DFT results

The band of the antisymmetric deformation of CH3 bonded to C (2 modes per cell) at the reacting site after the step Hf-O-H* + ZnEt2 → Hf-O-ZnEt* + C2H6 (earlier: HfCl4 binds at O-H and loses Cl as HCl, then H2O replaces the grafted group's Cl with OH, releasing HCl (three times)) on α-cristobalite SiO2(101) surface with 4.9 single silanol groups per nm² (cell covering 1.6 square nanometres) was studied in PBEsol (remark: not checked against measurements; another conformer than in r2SCAN+rVV10; the product may have lower forms; rough, from few k-points), where its infrared intensity (per cell, summed over both in-plane directions) equals 7.8 km/mol.